Simulation summary

CoZrF6 in R-3m; r2SCAN+U shifted to the HSE06 gap; refractive index at 589 nm (across c) 1.47; refractive index at 589 nm (along c) 1.46
SrAg2Al2 in I4/mmm; r2SCAN meta-GGA; mean Bader charge (Sr) 1.40 e; mean Bader charge (Ag) -1.66 e; mean Bader charge (Al) 0.96 e